Formula	Symmetry	Method	Volume per atom [Å^3/atom]
AlTa3	Cmcm	GGA-PBEsol	17.0
WMo3O12	Pm	GGA-PBEsol	14.0